compound & symmetry & system & method & remark & result \\
\hline
wurtzite mercury telluride & - & +2.4% (11$\bar{2}$0) biaxial strain & Stillinger-Weber (force field) & - & strain-induced change in total energy 7.395 meV/atom; average in-plane stress (tensile positive) 1.451 GPa \\
NbTa$_{5}$C$_{6}$ & C2/m, #12 & [100] axis strained uniaxially by -0.8% & PET-OMAD-S (machine-learned potential) & - & strain-induced change in total energy 0.654 meV/atom; σ (uniaxial, tension positive) -2.358 GPa \\
PbSi$_{6}$C$_{7}$ & R3m, #160 & ε$_{biax}$ = -1.5% in the (0001) plane, all other strains zero & PET-MAD-S 1.6 (machine-learned potential) & - & strain-induced change in total energy 7.995 meV/atom; average in-plane stress (tensile positive) -7.740 GPa \\
W3MoO12 & P4 & +1% uniaxial strain along [001] & PBEsol & - & strain-induced change in total energy 0.555 meV/atom; σ (uniaxial, tension positive) 1.526 GPa \\
zinc-blende indium antimonide & - & [110] axis strained uniaxially by -2% & WC & - & strain-induced change in total energy 2.729 meV/atom; σ (uniaxial, tension positive) -1.152 GPa \\
wurtzite SiGe & P63mc & +1.2% uniaxial strain along [11-20] & BLYP & - & strain-induced change in total energy 1.334 meV/atom; σ (uniaxial, tension positive) 1.556 GPa \\
NaAgClBr & R3m & -0.75% biaxial strain in the (0001) plane & RPBE & - & strain-induced change in total energy 0.280 meV/atom; average in-plane stress (tensile positive) -0.230 GPa \\
Al$_{3}$Ta$_{2}$C$_{4}$ & P6$_{3}$/mmc, #194 & ε$_{biax}$ = +2% in the (11$\bar{2}$0) plane, all other strains zero & MACE-MPA-0 (machine-learned potential) & - & strain-induced change in total energy 13.88 meV/atom; average in-plane stress (tensile positive) 9.334 GPa \\
ordered Ga$_{0.5}$Al$_{0.5}$P & P3m1, #156 & [1$\bar{1}$00] axis strained uniaxially by +1% & GFN1-xTB (tight binding) & - & strain-induced change in total energy 0.695 meV/atom; σ (uniaxial, tension positive) 1.022 GPa \\
PtPd2NiSi4 & Pm & +2% biaxial strain in the (010) plane & SevenNet-0 (machine-learned potential) & - & strain-induced change in total energy 2.718 meV/atom; average in-plane stress (tensile positive) 1.613 GPa \\
ordered Ta$_{0.25}$Nb$_{0.75}$P & Pmm2, #25 & +2.4% (010) biaxial strain & r2SCAN & - & strain-induced change in total energy 17.85 meV/atom; average in-plane stress (tensile positive) 7.484 GPa \\
TaVC$_{2}$ & P$\bar{6}$, #174 & +1.2% (11$\bar{2}$0) biaxial strain & PBE & - & strain-induced change in total energy 3.153 meV/atom; average in-plane stress (tensile positive) 3.984 GPa \\
Ga2Al2N3As & Pm & +1% uniaxial strain along [100] & PET-OMAD-S (machine-learned potential) & - & strain-induced change in total energy 0.930 meV/atom; σ (uniaxial, tension positive) 2.174 GPa \\
γ-gallium selenide & R3m, #160 & +0.75% (0001) biaxial strain & rVV10 & - & strain-induced change in total energy 0.883 meV/atom; average in-plane stress (tensile positive) 0.725 GPa \\
ordered PtS$_{0.5}$Se$_{1.5}$ & - & 2D form, +2% equibiaxial in-plane strain & GFN1-xTB (tight binding) & - & strain-induced change in total energy 6.858 meV/atom; average in-plane stress (tensile positive) 1.365 N/m \\
rock-salt tantalum carbide & - & [111] axis strained uniaxially by +0.75% & PET-OMAD-S (machine-learned potential) & - & strain-induced change in total energy 0.475 meV/atom; σ (uniaxial, tension positive) 2.001 GPa \\
Ti2TaNi2PdGe3 & Amm2 & +0.75% biaxial strain in the (001) plane & vdW-DF & - & strain-induced change in total energy 1.540 meV/atom; average in-plane stress (tensile positive) 1.987 GPa \\
GeSi$_{2}$O$_{6}$ & C2, #5 & [100] axis strained uniaxially by +2% & PET-OMat-S (machine-learned potential) & - & strain-induced change in total energy 1.162 meV/atom; σ (uniaxial, tension positive) 1.370 GPa \\
ordered WGe$_{0.5}$Si$_{1.5}$ & P2/m, #10 & +1.12% [001]/[010] shear strain & PET-OMat-S (machine-learned potential) & - & strain-induced change in total energy 0.622 meV/atom; shear stress τ 1.265 GPa \\
NiPtGe$_{2}$ & P2$_{1}$/c, #14 & [001] axis strained uniaxially by -3.6% & CHGNet 0.3.0 (machine-learned potential) & - & strain-induced change in total energy 4.801 meV/atom; σ (uniaxial, tension positive) -2.612 GPa \\
SnTiBa$_{2}$O$_{6}$ & P4/mmm, #123 & -2.4% (100) biaxial strain & PET-OMat-S (machine-learned potential) & - & strain-induced change in total energy 15.78 meV/atom; average in-plane stress (tensile positive) -7.931 GPa \\
Ag2CuSn & Pmm2 & -1.6% biaxial strain in the (001) plane & PBEsol & doubtful & strain-induced change in total energy 3.013 meV/atom \\
tetragonal perovskite barium titanate & - & [001] axis strained uniaxially by -3% & rigid-ion Morse (force field) & doubtful & strain-induced change in total energy 5.209 meV/atom; σ (uniaxial, tension positive) -4.457 GPa \\
SnCd$_{3}$HgPd$_{3}$ & Pm, #6 & ε$_{biax}$ = +2% in the (100) plane, all other strains zero & SevenNet-l3i5 (machine-learned potential) & - & strain-induced change in total energy 7.735 meV/atom; average in-plane stress (tensile positive) 3.058 GPa \\
MgZn4O5 & Cm & -2% biaxial strain in the (100) plane & rigid-ion Morse (force field) & - & strain-induced change in total energy 5.063 meV/atom; average in-plane stress (tensile positive) -3.416 GPa \\
Mo2SSeTe2 & P3m1 & +1% biaxial strain in the (0001) plane & r²SCAN+rVV10 & - & strain-induced change in total energy 2.592 meV/atom; average in-plane stress (tensile positive) 1.935 GPa \\
Hg2SSe & P3m1 & -2.25% biaxial strain in the (0001) plane, other dimensions held & PET-OMat-S (machine-learned potential) & - & strain-induced change in total energy 9.573 meV/atom; average in-plane stress (tensile positive) -2.484 GPa \\
IrTi$_{7}$Si$_{8}$ & Pm, #6 & +0.5% (001) biaxial strain & MACE-MPA-0 (machine-learned potential) & - & strain-induced change in total energy 0.481 meV/atom; average in-plane stress (tensile positive) 1.063 GPa \\
BiSb$_{5}$Te$_{9}$ & - & 2D form, uniaxial strain of +2% in the sheet plane, transverse to the shortest primitive vector & PET-OMat-S+D3(BJ) (machine-learned potential) & - & strain-induced change in total energy 1.886 meV/atom; uniaxial stress (tension positive) 0.924 N/m \\
magnesium germanium nitride & P3m1, #156 & +2% (0001) biaxial strain & r2SCAN & - & strain-induced change in total energy 9.710 meV/atom; average in-plane stress (tensile positive) 6.172 GPa \\
vacancy-ordered double perovskite Rb2SnBr6 & Fm-3m & -1.5% biaxial strain in the (110) plane & PET-OMat-S+D3(BJ) (machine-learned potential) & - & strain-induced change in total energy 1.360 meV/atom; average in-plane stress (tensile positive) -0.427 GPa \\
NiPdCoFe$_{3}$ & Cm, #8 & [001] axis strained uniaxially by +1.2% & EAM (force field) & - & strain-induced change in total energy 0.414 meV/atom; σ (uniaxial, tension positive) 0.841 GPa \\